Simulation summary

DFT (PBE) run on AuCrO2 in R-3m, (11-20) surface, 6.1 Å film finished: ionization potential = 4.34 eV
DFT-LDA run on GeSe, sheet finished: ionization potential = 4.56 eV
DFT (PBEsol) run on Sc2AlN3(001) surface in Immm, orthorhombic, 18.3 Å film finished: ionization potential = 3.36 eV
HSE06 hybrid DFT run on WSSe in R3m, sheet, 1 layer (remark: doubtful) finished: ionization potential = 6.20 eV
DFT (PBE) run on PbCaH4(100) surface in Pmn21, orthorhombic, 9.0 Å film finished: ionization potential = 3.15 eV
PBE+D3 run on MgCd2Te3(010) surface in Imm2, orthorhombic, 13.7 Å film finished: ionization potential = 5.49 eV
PW91 run on LiAlO2(001) surface in P41212, tetragonal, 7.8 Å film finished: ionization potential = 6.39 eV
HSE06 hybrid DFT run on zinc-blende AlAs(110) surface, 4.1 Å film finished: ionization potential = 6.13 eV [experimental value: AlAs (F-43m): ionisation energy 6 eV]
PBE+D3 run on zinc-blende SnC(110) surface in F-43m, cubic, 8.9 Å film, hydrogen-capped finished: ionization potential = 4.52 eV
PBEsol+D3 run on Mg2CdZnO4 in P3m1, (11-20) surface, 5.1 Å film finished: ionization potential = 5.23 eV
PBE+D3 run on PbSb2O6-type CaSb2O6(11-20) surface, 5.3 Å film finished: ionization potential = 7.26 eV
DFT (PBEsol) run on alpha-Ge(111) surface, 16.6 Å film, hydrogen-capped finished: ionization potential = 4.36 eV
DFT-LDA run on Y2O3(0001) surface in R-3c, rhombohedral, 14.9 Å film finished: ionization potential = 3.80 eV
HSE06 hybrid DFT run on MoSTe in R3m, rhombohedral, sheet, 2 layers (remark: doubtful) finished: ionization potential = 6.25 eV
DFT-LDA run on InAlPAs(11-20) surface in R3m, rhombohedral, 10.1 Å film finished: ionization potential = 5.38 eV
DFT (PBE) run on ZrO2, (100) film, about 10 Å thick finished: ionization potential = 7.29 eV
HSE06 hybrid DFT run on ordered Si0.5Ge0.5(100) surface in I-4m2, tetragonal, 7.9 Å film, hydrogen-capped finished: ionization potential = 4.98 eV
PBEsol+D3(BJ) run on cinnabar-type HgTe(10-10) surface, 5.5 Å film finished: ionization potential = 4.17 eV [experimental value: HgTe (F-43m): ionisation energy 5.5 eV (photoelectric threshold)]
DFT (PBEsol) run on GaAlNAs(11-20) surface in P3m1, trigonal, 5.3 Å film finished: ionization potential = 5.02 eV
DFT-LDA run on Cd2PCl(11-20) surface in P3m1, trigonal, 4.3 Å film finished: ionization potential = 5.89 eV
DFT (PBE) run on Bi3SbTe6, sheet finished: ionization potential = 5.28 eV
RPBE+D3 run on rutile-type SiO2(100) surface, 10.5 Å film finished: ionization potential = 8.49 eV [experimental value: SiO2 (amorphous): ionisation energy 9.4 eV]
DFT-LDA run on RbLiO(11-20) surface in P63/mmc, hexagonal, 3.4 Å film finished: ionization potential = 2.10 eV
DFT-LDA run on Mo4SeS3Te4, sheet (remark: doubtful) finished: ionization potential = 6.05 eV
DFT (PBEsol) run on SnF2(111) surface in Fm-3m, cubic, 10.0 Å film finished: ionization potential = 5.69 eV
HSE06@PBE run on thortveitite-type In2Si2O7(110) surface, 15.4 Å film finished: ionization potential = 8.65 eV
HSE06@PBE run on hexagonal diamond Si(0001) surface, 12.6 Å film, hydrogen-capped finished: ionization potential = 4.86 eV
rVV10 run on Bi5Sb3S6Se6, sheet (remark: doubtful) finished: ionization potential = 5.59 eV
HSE06@PBE run on tetradymite-type Bi2Se2Te, sheet, 1 layer finished: ionization potential = 6.20 eV
DFT (PBEsol) run on CrTaO4(110) surface in I41md, tetragonal, 9.3 Å film finished: ionization potential = 5.98 eV
DFT (PBE) run on GaAlO3(0001) surface in R-3, rhombohedral, 8.9 Å film finished: ionization potential = 6.54 eV
DFT (PBE) run on SnSi5(010) surface in Imm2, orthorhombic, 17.8 Å film, hydrogen-capped finished: ionization potential = 4.29 eV